Relaxed structures from a DFT study of an O vacancy near the interface of orthorhombic HfO2(100) on amorphous SiO2

They can include metastable forms and reference structures, such as a clean host or a free molecule. Learned potentials proposed many of the starting structures, and made any amorphous part.

A periodic cell (Hf50O173Si37, charge +2), relaxed in r2SCAN:
260
Lattice="11.2608 0 0 0.0512 11.2991 0 0 0 25.829" pbc="T T T"
O 11.164 10.206 0.034
O 6.715 1.054 0.103
O 2.858 5.99 0.082
O 4.912 7.648 0.238
O 9.267 1.875 0.275
O 0.351 6.743 0.302
O 7.231 8.831 0.293
O 4.855 4.145 0.407
O 2.461 10.92 0.359
Hf 9.062 4.072 0.95
Hf 2.375 1.819 0.978
Hf 1.09 4.953 1.012
Hf 11.25 8.554 1.181
Hf 3.564 9.324 1.153
Hf 5.871 2.766 1.32
Hf 4.601 5.875 1.278
Hf 6.801 10.691 1.251
Hf 10.41 0.588 1.43
Hf 8.186 7.347 1.4
O 4.211 1.574 1.786
O 10.86 3.663 1.849
O 8.746 10.679 1.751
O 6.539 6.158 1.862
O 1.856 8.401 1.878
O 7.647 3.294 2.404
O 5.32 10.027 2.414
O 0.932 1.057 2.457
O 1.998 3.348 2.456
O 9.881 7.875 2.539
O 3.138 5.531 2.59
O 8.841 5.556 2.579
O 6.451 1.002 2.708
O 4.145 7.843 2.672
O 10.987 10.16 2.673
O 0.69 6.091 2.941
O 5.263 3.984 3.014
O 7.477 8.571 3.02
O 3.01 10.639 3.006
O 9.749 1.594 3.115
Hf 4.597 0.494 3.616
Hf 0.236 2.808 3.63
Hf 7.014 5.066 3.638
Hf 2.403 7.266 3.624
Hf 9.223 9.63 3.709
Hf 7.904 1.781 4.018
Hf 3.405 4.03 3.999
Hf 10.238 6.254 4.021
Hf 5.632 8.525 3.982
Hf 1.245 10.807 3.985
O 3.464 1.932 4.463
O 10.282 4.19 4.532
O 5.783 6.461 4.484
O 1.236 8.718 4.501
O 8.035 11.021 4.525
O 0.487 1.253 5.033
O 7.25 3.526 5.048
O 9.511 8.045 5.048
O 5.023 10.288 5.033
O 2.728 5.766 5.086
O 1.651 3.504 5.229
O 8.413 5.776 5.215
O 6.119 1.267 5.301
O 3.905 8.017 5.265
O 10.657 10.31 5.254
O 4.629 4.21 5.723
O 0.159 6.48 5.728
O 6.894 8.758 5.715
O 2.437 11.011 5.725
O 9.102 1.985 5.767
Hf 2.277 1.763 6.28
Hf 9.041 4.04 6.294
Hf 4.537 6.283 6.274
Hf 0.045 8.569 6.265
Hf 6.797 10.829 6.282
Hf 10.303 0.597 6.613
Hf 8.063 7.361 6.598
Hf 3.617 9.606 6.624
Hf 5.807 2.838 6.663
Hf 1.33 5.076 6.653
O 6.376 6.166 7.123
O 1.881 8.485 7.146
O 4.084 1.7 7.205
O 10.864 3.927 7.191
O 8.619 10.748 7.159
O 0.814 1.1 7.615
O 9.839 7.894 7.637
O 7.581 3.393 7.716
O 3.113 5.608 7.67
O 5.377 10.169 7.681
O 8.73 5.623 7.847
O 10.98 10.137 7.817
O 1.952 3.346 7.941
O 4.238 7.907 7.867
O 6.468 1.122 7.95
O 9.713 1.703 8.439
O 5.212 3.91 8.436
O 0.737 6.205 8.355
O 7.471 8.481 8.362
O 3.042 10.739 8.384
Hf 6.898 5.164 8.916
Hf 2.47 7.346 8.87
Hf 9.157 9.672 8.863
Hf 4.695 0.604 8.969
Hf 0.158 2.842 8.954
Hf 10.152 6.358 9.191
Hf 1.195 10.778 9.15
Hf 7.867 1.882 9.337
Hf 5.651 8.637 9.296
Hf 3.392 3.98 9.353
O 5.649 6.551 9.698
O 1.206 8.704 9.684
O 10.299 4.302 9.896
O 8.154 11.162 9.915
O 3.472 1.912 9.988
O 0.558 1.194 10.155
O 2.689 5.763 10.248
O 9.545 8.099 10.225
O 10.626 10.312 10.339
O 5.045 10.386 10.318
O 7.256 3.668 10.419
O 8.366 5.904 10.4
O 3.822 8.128 10.541
O 6.121 1.415 10.603
O 1.57 3.479 10.657
O 6.936 8.89 10.979
O 4.609 4.254 11.057
O 11.267 6.52 11.052
O 2.231 10.819 11.096
O 9.08 2.157 11.151
Hf 4.405 6.332 11.445
Hf 0.076 8.626 11.424
Hf 2.132 1.55 11.543
Hf 8.998 4.21 11.529
Hf 10 0.417 11.667
Hf 6.718 10.911 11.657
Hf 8.179 7.485 11.816
Hf 1.159 5.166 11.898
Hf 5.891 3.026 12.108
O 6.33 6.288 12.16
Hf 3.421 9.52 12.188
O 1.834 8.273 12.299
O 8.464 11.019 12.545
O 0.277 1.435 12.692
O 10.751 3.883 12.68
O 2.926 5.802 12.817
O 3.476 0.958 12.945
O 9.821 8.14 12.861
O 10.967 10.239 12.894
O 8.745 5.771 12.979
O 6.095 1.24 13.113
O 5.177 10.325 13.104
O 7.457 3.763 13.242
O 4.578 7.686 13.157
O 1.871 3.254 13.313
O 7.239 8.226 13.526
Si 0.257 2.776 13.621
O 4.535 3.418 13.571
Si 6.055 7.164 13.569
Si 4.801 0.496 13.785
O 0.753 5.839 13.811
Si 10.257 9.247 13.988
O 2.613 9.807 14.056
Si 7.807 5.119 14.16
Si 2.242 6.123 14.339
Si 3.171 3.509 14.392
O 6.468 5.973 14.628
O 0.251 8.677 14.817
O 9.117 9.654 15.05
O 2.899 4.896 15.171
O 2.496 7.45 15.203
Si 1.815 8.925 15.16
O 4.774 0.656 15.408
O 2.901 2.336 15.468
O 8.714 4.995 15.485
O 0.335 0.416 15.839
Si 11.125 1.969 15.827
O 9.542 1.947 16.207
Si 4.133 1.826 16.378
O 9.403 7.436 16.404
O 5.096 3.138 16.546
Si 9.12 9.03 16.566
O 1.746 9.663 16.619
Si 9.395 5.853 16.705
O 0.667 2.87 16.913
O 10.858 5.218 16.983
Si 0.497 10.624 17.058
O 7.526 3.085 17.344
O 7.697 9.242 17.344
O 10.366 9.79 17.299
Si 8.846 2.247 17.651
Si 6.067 3.576 17.774
O 3.674 1.408 17.879
Si 11.204 3.926 17.915
O 8.652 5.585 18.099
O 6.111 5.154 18.166
O 0.699 0.187 18.413
O 8.458 0.894 18.436
O 9.905 3.137 18.5
Si 7.054 8.977 18.837
Si 7.352 5.854 18.99
O 5.588 2.72 19.061
O 0.861 4.338 19.16
O 7.334 7.44 19.209
O 5.448 9.088 19.164
Si 4.254 1.853 19.349
O 1.35 6.907 19.594
O 0.703 9.407 19.841
O 7.783 10.046 19.809
Si 8.537 0.145 19.869
Si 0.384 10.973 19.912
O 4.661 0.518 20.135
Si 1.24 5.436 20.26
O 10.107 11.172 20.27
O 3.317 2.683 20.401
O 7.494 5.155 20.434
Si 1.571 8.242 20.485
O 3.121 8.703 20.483
Si 4.728 8.794 20.605
O 2.686 5.139 20.896
O 7.96 1.099 21.025
O 1.161 0.433 21.064
O 5.125 4.368 21.222
O 5.277 7.44 21.314
Si 3.604 3.94 21.418
O 0.206 5.504 21.523
Si 4.737 0.183 21.719
Si 6.625 4.666 21.701
O 5.13 9.916 21.712
O 0.937 7.973 21.967
Si 7.298 1.728 22.329
O 7.292 3.33 22.284
O 3.347 0.439 22.463
Si 1.76 0.64 22.533
O 5.816 1.106 22.484
Si 0.414 6.611 22.699
O 6.522 5.792 22.868
Si 5.5 7.044 22.867
O 3.367 3.723 23.022
O 1.436 2.106 23.156
O 4.089 6.734 23.592
O 10.339 6.684 23.612
O 1.249 10.866 23.632
O 8.133 1.395 23.697
O 1.603 6.251 23.728
O 6.18 8.239 23.748
Si 2.526 2.873 24.11
Si 2.802 6.944 24.566
O 3.382 1.813 24.987
Si 7.913 1.895 25.197
Si 10.152 6.389 25.206
O 2.613 8.445 25.166
Si 5.856 8.675 25.245
Si 1.141 11.05 25.216
O 1.857 3.566 25.489
O 10.652 4.753 25.516
O 7.412 3.39 25.589
O 5.178 10.097 25.641
O 0.591 1.219 25.752
O 8.612 5.847 25.797
O 9.651 7.934 25.814

A periodic cell (Hf50O173Si37, charge +1, net moment 1 μB), relaxed in r2SCAN:
260
Lattice="11.2608 0 0 0.0512 11.2991 0 0 0 25.829" pbc="T T T"
O 9.686 7.967 0.002
O 11.208 10.216 0.005
O 6.749 1.078 0.139
O 2.903 6.026 0.067
O 4.977 7.656 0.188
O 9.316 1.898 0.268
O 0.406 6.773 0.262
O 7.287 8.836 0.274
O 2.489 10.928 0.332
O 4.88 4.123 0.422
Hf 2.444 1.833 0.919
Hf 9.129 4.104 0.928
Hf 1.139 4.977 0.952
Hf 3.593 9.311 1.065
Hf 4.643 5.886 1.23
Hf 0.043 8.567 1.163
Hf 6.858 10.684 1.24
Hf 5.915 2.779 1.347
Hf 10.469 0.601 1.409
Hf 8.243 7.353 1.389
O 8.806 10.69 1.734
O 4.263 1.564 1.757
O 10.93 3.671 1.81
O 6.586 6.149 1.845
O 1.911 8.404 1.859
O 1.002 1.059 2.413
O 7.726 3.292 2.397
O 5.373 10.017 2.37
O 2.072 3.355 2.454
O 8.911 5.564 2.545
O 9.953 7.874 2.533
O 3.257 5.525 2.607
O 4.206 7.842 2.609
O 11.047 10.169 2.648
O 6.502 0.989 2.724
O 0.777 6.091 2.904
O 7.543 8.587 2.985
O 3.072 10.643 2.976
O 9.821 1.604 3.085
O 5.346 3.929 3.051
Hf 4.639 0.477 3.575
Hf 0.317 2.81 3.588
Hf 7.084 5.058 3.613
Hf 2.482 7.265 3.586
Hf 9.297 9.621 3.688
Hf 5.69 8.518 3.925
Hf 1.316 10.801 3.94
Hf 7.974 1.778 4
Hf 3.484 4.022 4.003
Hf 10.329 6.252 3.994
O 3.559 1.923 4.467
O 10.369 4.198 4.481
O 5.848 6.451 4.455
O 1.321 8.716 4.477
O 8.128 11.018 4.508
O 0.572 1.241 4.979
O 7.32 3.522 5.034
O 9.596 8.037 5.032
O 5.104 10.282 4.981
O 2.808 5.765 5.091
O 8.489 5.77 5.162
O 3.98 8.019 5.205
O 10.742 10.281 5.222
O 1.746 3.487 5.253
O 6.225 1.252 5.353
O 6.967 8.74 5.649
O 9.203 1.996 5.698
O 4.715 4.201 5.743
O 0.251 6.47 5.703
O 2.527 11.017 5.691
Hf 9.113 4.043 6.239
Hf 4.635 6.286 6.242
Hf 0.155 8.559 6.248
Hf 2.358 1.739 6.26
Hf 6.881 10.782 6.254
Hf 10.38 0.577 6.534
Hf 8.168 7.364 6.56
Hf 3.701 9.598 6.564
Hf 5.897 2.827 6.67
Hf 1.429 5.075 6.66
O 10.944 3.926 7.108
O 6.481 6.144 7.095
O 1.998 8.489 7.109
O 8.693 10.747 7.136
O 4.123 1.775 7.261
O 0.872 1.11 7.556
O 9.952 7.899 7.612
O 5.43 10.169 7.62
O 7.687 3.374 7.689
O 3.243 5.585 7.683
O 8.848 5.637 7.797
O 4.349 7.887 7.777
O 11.076 10.152 7.803
O 6.484 1.117 8.025
O 1.965 3.396 8.08
O 7.583 8.502 8.241
O 9.75 1.642 8.277
O 0.863 6.247 8.31
O 3.123 10.781 8.363
O 5.361 3.894 8.488
Hf 9.277 9.675 8.835
Hf 0.068 2.801 8.858
Hf 7.051 5.17 8.882
Hf 2.585 7.394 8.85
Hf 4.72 0.595 9
Hf 10.298 6.386 9.162
Hf 5.751 8.623 9.203
Hf 1.287 10.838 9.174
Hf 7.953 1.815 9.333
Hf 3.528 4.017 9.299
O 1.302 8.749 9.628
O 5.774 6.523 9.665
O 10.429 4.376 9.77
O 8.322 11.134 9.946
O 0.846 1.382 10.11
O 3.647 1.988 10.155
O 9.702 8.133 10.213
O 5.26 10.374 10.231
O 2.806 5.762 10.264
O 7.432 3.629 10.394
O 8.5 5.908 10.371
O 3.933 8.134 10.403
O 10.758 10.408 10.361
O 7.18 8.821 10.741
O 6.366 1.334 10.822
O 9.466 2.173 10.762
O 0.198 6.574 10.989
O 4.704 4.366 11.114
O 2.262 10.809 11.098
Hf 4.533 6.479 11.428
Hf 0.27 8.67 11.403
Hf 9.207 4.141 11.491
Hf 9.999 0.448 11.72
Hf 2.195 1.569 11.664
Hf 6.868 10.624 11.66
Hf 8.395 7.471 11.753
Hf 5.955 3.081 11.904
Hf 1.441 5.31 11.893
O 6.448 6.591 12.132
O 11.19 4.009 12.2
O 1.926 8.317 12.366
Hf 3.348 9.663 12.533
O 8.427 11.293 12.629
O 0.26 1.5 12.684
O 10.026 8.061 12.892
O 11.01 10.249 12.946
O 2.352 3.196 13.019
O 8.78 5.724 12.954
O 3.256 5.867 12.976
O 4.706 8.044 13.058
O 5.382 10.71 13.102
O 3.136 0.495 13.157
O 7.348 8.687 13.224
O 5.125 2.072 13.34
O 9.322 2.901 13.27
O 6.913 4.094 13.308
Si 10.905 2.866 13.361
Si 6.209 7.588 13.452
O 0.934 5.91 13.737
Si 4.607 0.663 13.867
Si 10.437 9.177 14.021
Si 7.68 5.277 14.099
Si 2.396 6.011 14.396
O 2.901 9.687 14.483
Si 2.076 3.276 14.632
O 6.645 6.499 14.597
O 0.44 3.084 14.753
O 0.423 8.691 14.947
O 9.255 9.525 15.083
O 2.644 4.655 15.251
O 2.639 7.247 15.389
Si 2.004 8.733 15.371
O 4.724 0.633 15.501
O 2.705 2.122 15.55
O 8.49 4.936 15.465
O 0.488 0.081 15.992
O 9.418 7.253 16.342
Si 4.04 1.817 16.393
O 4.998 3.135 16.506
Si 9.113 8.826 16.544
Si 9.322 5.671 16.637
O 9.707 1.484 16.688
Si 0.023 1.3 16.939
O 10.745 4.91 16.869
O 1.825 9.28 16.941
Si 0.507 10.163 17.124
O 7.506 2.934 17.226
O 7.691 9.101 17.307
O 0.731 2.643 17.416
O 10.349 9.469 17.425
Si 6.055 3.508 17.669
Si 8.731 2.119 17.835
O 3.629 1.42 17.927
O 6.154 5.082 18.047
Si 11.071 3.852 18.051
O 8.691 5.492 18.105
O 0.398 0.181 18.314
O 8.176 0.879 18.684
O 9.764 3.07 18.665
Si 7.017 8.851 18.794
Si 7.354 5.744 18.944
O 5.608 2.721 19.01
O 5.424 9.033 19.137
O 0.65 4.473 19.242
O 7.273 7.32 19.16
Si 4.282 1.868 19.359
O 1.346 6.99 19.608
O 0.845 9.55 19.729
O 7.772 9.844 19.82
Si 0.273 11.022 19.953
Si 8.437 11.287 20.005
O 4.753 0.555 20.146
Si 1.188 5.531 20.302
O 9.999 11.058 20.29
O 3.329 2.688 20.399
O 7.49 5.045 20.382
Si 1.589 8.327 20.483
O 3.147 8.719 20.528
Si 4.757 8.781 20.618
O 2.636 5.133 20.859
O 1.005 0.589 21.028
O 7.829 0.807 21.243
O 5.094 4.419 21.159
O 5.316 7.434 21.314
Si 3.585 3.965 21.405
O 0.189 5.646 21.568
Si 4.706 0.175 21.724
Si 6.603 4.618 21.66
O 5.172 9.925 21.694
O 0.851 8.14 21.921
O 7.219 3.239 22.204
O 3.237 0.361 22.299
Si 7.193 1.655 22.43
Si 1.696 0.715 22.501
O 5.684 1.108 22.61
Si 0.416 6.768 22.724
O 6.56 5.748 22.821
Si 5.55 7.019 22.868
O 3.401 3.753 23.007
O 1.447 2.195 23.089
O 4.149 6.718 23.595
O 10.351 6.792 23.632
O 1.192 10.938 23.587
O 8.104 1.401 23.744
O 1.657 6.419 23.674
O 6.265 8.213 23.72
Si 2.561 2.887 24.099
Si 2.867 7.013 24.58
O 3.354 1.748 24.9
O 2.714 8.531 25.107
Si 7.941 1.921 25.243
Si 10.185 6.43 25.222
Si 5.928 8.685 25.211
Si 1.175 11.075 25.191
O 1.921 3.587 25.471
O 10.691 4.788 25.482
O 7.451 3.421 25.596
O 5.259 10.113 25.584
O 0.623 1.241 25.723
O 8.641 5.872 25.771

A periodic cell (Hf50O173Si37, charge +1, net moment 1 μB), relaxed in r2SCAN:
260
Lattice="11.2608 0 0 0.0512 11.2991 0 0 0 25.829" pbc="T T T"
O 11.157 10.243 0.004
O 6.698 1.122 0.125
O 2.861 6.047 0.077
O 4.934 7.678 0.22
O 9.269 1.957 0.32
O 0.368 6.804 0.254
O 7.245 8.875 0.289
O 2.437 10.947 0.339
O 4.836 4.169 0.396
Hf 2.383 1.862 0.925
Hf 9.074 4.151 0.946
Hf 1.099 5.006 0.951
Hf 3.544 9.327 1.057
Hf 11.242 8.593 1.165
Hf 6.793 10.729 1.23
Hf 5.856 2.825 1.335
Hf 4.59 5.903 1.26
Hf 10.416 0.63 1.414
Hf 8.192 7.391 1.387
O 8.739 10.735 1.735
O 4.205 1.617 1.758
O 10.872 3.725 1.824
O 6.537 6.194 1.843
O 1.854 8.444 1.848
O 0.933 1.102 2.413
O 7.65 3.346 2.401
O 2.001 3.395 2.449
O 5.307 10.066 2.364
O 9.881 7.923 2.533
O 3.154 5.574 2.601
O 8.847 5.61 2.562
O 4.139 7.887 2.63
O 10.978 10.206 2.648
O 6.442 1.039 2.707
O 0.694 6.15 2.913
O 5.257 4.024 3.017
O 7.474 8.623 3
O 3.005 10.691 2.989
O 9.755 1.648 3.094
Hf 4.578 0.529 3.575
Hf 0.237 2.859 3.597
Hf 7.01 5.123 3.619
Hf 2.402 7.314 3.595
Hf 9.218 9.673 3.694
Hf 5.621 8.571 3.938
Hf 1.245 10.839 3.938
Hf 7.904 1.83 3.993
Hf 3.395 4.079 4.004
Hf 10.253 6.307 4.009
O 3.472 1.975 4.445
O 10.288 4.247 4.496
O 5.774 6.511 4.458
O 1.226 8.757 4.476
O 8.044 11.075 4.504
O 0.489 1.284 4.972
O 7.24 3.579 5.028
O 9.514 8.095 5.042
O 5.023 10.333 4.989
O 2.709 5.817 5.092
O 8.406 5.835 5.185
O 3.909 8.063 5.229
O 10.657 10.346 5.227
O 6.119 1.317 5.305
O 1.667 3.533 5.278
O 9.105 2.05 5.726
O 4.635 4.275 5.713
O 0.15 6.519 5.733
O 6.888 8.81 5.679
O 2.439 11.05 5.693
Hf 2.271 1.758 6.234
Hf 9.021 4.108 6.253
Hf 4.542 6.342 6.257
Hf 0.06 8.619 6.26
Hf 6.788 10.867 6.256
Hf 10.292 0.634 6.55
Hf 5.815 2.895 6.634
Hf 8.067 7.434 6.585
Hf 3.623 9.638 6.591
Hf 1.327 5.129 6.686
O 10.846 3.968 7.127
O 6.385 6.236 7.097
O 1.904 8.514 7.102
O 8.604 10.806 7.125
O 4.029 1.832 7.226
O 0.784 1.2 7.551
O 9.841 7.98 7.636
O 5.359 10.241 7.636
O 7.579 3.457 7.68
O 3.133 5.668 7.683
O 8.745 5.697 7.823
O 4.244 7.969 7.847
O 10.983 10.228 7.79
O 6.415 1.203 7.955
O 1.859 3.509 8.188
O 0.735 6.277 8.344
O 7.472 8.552 8.334
O 3.026 10.784 8.347
O 9.648 1.719 8.372
O 5.237 4.013 8.401
Hf 4.636 0.674 8.95
Hf 11.258 2.866 8.869
Hf 6.932 5.248 8.899
Hf 2.468 7.42 8.868
Hf 9.159 9.766 8.856
Hf 10.155 6.483 9.186
Hf 1.194 10.842 9.165
Hf 7.818 1.939 9.332
Hf 3.495 4.096 9.332
Hf 5.653 8.699 9.288
O 1.121 8.732 9.57
O 5.644 6.598 9.673
O 10.289 4.368 9.844
O 8.101 11.218 9.889
O 0.618 1.355 10.113
O 3.563 2.123 10.058
O 9.543 8.25 10.249
O 5.075 10.469 10.245
O 2.672 5.814 10.299
O 10.603 10.47 10.331
O 7.262 3.728 10.356
O 8.376 6.008 10.39
O 3.837 8.194 10.535
O 6.116 1.487 10.615
O 11.176 6.646 11.002
O 6.94 8.918 10.964
O 9.107 2.218 11.121
O 4.675 4.374 11.062
O 1.909 10.497 11.237
Hf 2.239 1.298 11.427
Hf 4.445 6.418 11.45
Hf 0.169 8.765 11.395
O 1.587 3.532 11.533
Hf 8.981 4.288 11.476
Hf 6.716 10.917 11.614
Hf 9.971 0.475 11.739
Hf 8.235 7.58 11.859
Hf 1.265 5.698 12.046
Hf 5.744 2.995 12.097
O 6.359 6.44 12.135
O 1.803 7.947 12.251
Hf 3.333 9.431 12.389
O 10.688 4.153 12.635
O 8.439 11.04 12.557
O 0.242 1.516 12.652
Si 0.588 3.07 12.791
O 3.423 0.477 12.899
O 9.964 8.122 12.901
O 3.176 5.714 12.982
O 8.668 5.788 12.99
O 11.012 10.279 12.982
O 6.01 1.188 13.094
O 5.286 10.178 13.066
O 7.268 3.797 13.196
O 4.583 7.752 13.176
O 4.171 3.057 13.449
Si 6.082 7.268 13.563
O 7.317 8.261 13.586
Si 4.819 0.305 13.761
O 0.979 5.898 14.001
Si 10.407 9.203 14.041
O 1.479 3.212 14.099
Si 7.677 5.121 14.109
O 2.746 9.641 14.281
Si 2.514 5.953 14.501
Si 3.027 3.281 14.574
O 6.379 6.015 14.598
O 0.382 8.647 14.957
O 9.256 9.56 15.132
O 3.129 4.716 15.339
Si 1.981 8.7 15.308
O 4.84 0.43 15.394
O 2.723 7.273 15.399
O 8.541 4.858 15.455
O 2.971 2.108 15.684
O 0.525 0.03 15.972
O 9.387 7.221 16.328
Si 4.286 1.586 16.413
O 5.279 2.884 16.495
Si 9.353 5.633 16.624
Si 9.127 8.803 16.562
O 9.766 1.399 16.731
O 10.783 4.878 16.831
Si 0.09 1.239 16.939
O 1.878 9.265 16.88
Si 0.543 10.11 17.1
O 0.792 2.628 17.254
O 7.685 2.934 17.313
O 7.723 9.094 17.353
O 10.397 9.409 17.439
Si 6.199 3.419 17.706
Si 8.86 2.061 17.914
O 3.899 1.187 17.95
Si 11.177 3.819 17.989
O 6.216 5.004 18.046
O 8.748 5.454 18.108
O 0.466 0.15 18.303
O 9.937 3.001 18.695
O 8.256 0.855 18.775
Si 7.06 8.819 18.839
Si 7.402 5.697 18.944
O 5.736 2.655 19.052
O 7.289 7.271 19.149
O 0.772 4.451 19.163
O 5.478 9.026 19.212
Si 4.43 1.767 19.39
O 1.423 6.955 19.605
O 0.925 9.515 19.698
O 7.849 9.783 19.87
Si 0.352 10.983 19.947
Si 8.515 11.223 20.072
O 4.901 0.509 20.255
Si 1.243 5.489 20.28
O 10.084 11.002 20.316
O 3.415 2.617 20.352
O 7.535 5.019 20.394
Si 1.634 8.291 20.485
O 3.188 8.685 20.578
Si 4.797 8.747 20.682
O 2.67 5.057 20.856
O 1.093 0.553 21.012
O 5.132 4.377 21.138
O 7.906 0.708 21.331
O 5.354 7.386 21.35
Si 3.632 3.894 21.381
O 0.219 5.613 21.53
Si 6.634 4.572 21.659
Si 4.765 0.129 21.826
O 5.183 9.866 21.796
O 0.844 8.112 21.895
O 7.244 3.178 22.171
O 3.284 0.366 22.349
Si 1.732 0.705 22.509
Si 7.25 1.606 22.471
O 5.758 1.037 22.717
Si 0.411 6.738 22.7
O 6.567 5.68 22.843
Si 5.564 6.958 22.906
O 3.443 3.692 22.986
O 1.454 2.192 23.072
O 4.151 6.681 23.62
O 10.344 6.774 23.609
O 1.188 10.944 23.59
O 1.653 6.406 23.657
O 8.166 1.425 23.79
O 6.275 8.149 23.766
Si 2.554 2.892 24.096
Si 2.851 7.012 24.576
O 3.321 1.758 24.924
O 2.7 8.537 25.084
Si 10.151 6.453 25.211
Si 5.891 8.688 25.224
Si 1.128 11.098 25.193
Si 7.913 1.963 25.268
O 1.889 3.614 25.451
O 10.646 4.814 25.488
O 7.409 3.462 25.595
O 5.218 10.124 25.561
O 0.57 1.265 25.715
O 8.6 5.908 25.773
O 9.644 7.992 25.81
